| Compound | Case | Theory | Remark | ¹⁷O quadrupole coupling C_Q (eQV_zz/h) [MHz] |
|---|---|---|---|---|
| amorphous phase of InGaZnO₄ (3 K/ps quench) | O atom (bonded to 2 In and 1 Zn; to 2 In, 1 Ga and 1 Zn without the defect; 1.60 Å from the defect) at an O vacancy holding two H (charge +2; as one H on metal and a hydroxyl; the missing O was bonded to 1 In, 1 Ga and 2 Zn; nearest metals Ga at 1.9 Å, Zn at 2.1 Å, Zn at 2.5 Å, In at 2.6 Å and Ga at 3.5 Å) | LAK on r2SCAN geometries | such values missed their lab check; a learned potential made the glass; includes a lasting rearrangement of the glass | 4.13 |